Calculated properties

- a-Al$_{2}$O$_{3}$ (7.2 OH/nm²), pivalic acid adsorbed, 1.11 nm² supercell: r2SCAN+rVV10 (remark: includes a surface proton's move; one patch of a glass that a learned potential made; the slab has a lower form) shortest distance from the molecule's O to the surface's Al 1.88 Å, shortest distance from the molecule's H to the surface's O 1.40 Å, elongation of the molecule's most stretched O-H bond on adsorption 12 %, net Bader charge of the adsorbed molecule -0.08 e
- NbC (columbium carbide) (Fm$\bar{3}$m), Co interstitial: r2SCAN Bader charge of Co 0.13 e, magnetic moment of Co 0.0 μB, relaxation volume 14.2 Å³, shortest Co-C distance 1.93 Å, shortest Co-Nb distance 2.27 Å
- amorphous In-Ga-Zn oxide (In:Ga:Zn = 3:1:1), O atom (neighbours In at 2.08 Å (which has 5 O), In at 2.11 Å (6 O), In at 2.16 Å (5 O)), defect-free, quenched sample 3, 1 eV broadening, energy scale calibrated to ZnO's measured peak: LAK with a full core hole on r2SCAN geometries (remark: not checked against measurements; a learned potential made the glass) peak cross-section of the O K-edge absorption (1st of 3 peaks) 0.95 Mb, peak cross-section of the O K-edge absorption (2nd of 3 peaks) 0.95 Mb, peak cross-section of the O K-edge absorption (3rd of 3 peaks) 0.36 Mb
- bare Cu(111) slab, C atom (in C5H5; bonded to H and 2 C) of reacted MgCp2 (split into C5H5Mg (on Cu) and C5H5 (on Cu)), 1.14 nm⁻² coverage: r2SCAN+rVV10 (remark: other products may be lower) bond length C-H 1.08 Å, shortest bond length C-C 1.42 Å, longest bond length C-C 1.43 Å, height above the adsorbate-free surface's top heavy atom 2.2 Å